r2SCAN + Kubo-Greenwood on PBEsol geometries gives anti-site disordering in lutetium monosilicide [Cmcm] (long-range order parameter 0.75, where 1 is ordered and 0 random, atoms at rest, averaged over directions) (remark: not checked against measurements; the lattice partly rebuilt itself on relaxing; a cell changed shape, which a film might not allow; not fully relaxed) an electrical resistivity in the T → 0 limit of 202 μΩ-cm.
LDA + Kubo-Greenwood on PBEsol geometries predicts that randomly distributed Nb_Ir substitutional defects in iridium [Fm$\bar{3}$m] (12.0 per 100 lattice sites, atoms at rest, averaged over directions) (remark: spin-orbit coupling, which is left out, would probably raise it) has an electrical resistivity in the T → 0 limit of 33.2 μΩ-cm and a ratio of residual resistivity ρ$_0$ to defect content of 2.8 μΩ cm per % of sites.
r2SCAN + Kubo-Greenwood on PBEsol geometries predicts that randomly distributed Si_Al substitutional defects in scandium trialuminide [Pm$\bar{3}$m] (2.9 per 100 lattice sites, or 4% of the Al sites, atoms at rest, averaged over directions) (remark: over 15% unsure, as the sampled cells differ; the extrapolation to zero broadening is over 20% unsure) has an electrical resistivity in the T → 0 limit of 4.5 μΩ-cm and a ratio of residual resistivity ρ$_0$ to defect content of 1.6 μΩ cm per % of sites.
PBEsol + Kubo-Greenwood gives randomly distributed S_Rh substitutional defects in rhodium [Fm$\bar{3}$m] (5.8 per 100 lattice sites, atoms at rest, averaged over directions) (remark: many defects may have changed form on relaxing) an electrical resistivity in the T → 0 limit of 24.8 μΩ-cm and a ratio of residual resistivity ρ$_0$ to defect content of 4.3 μΩ cm per % of sites.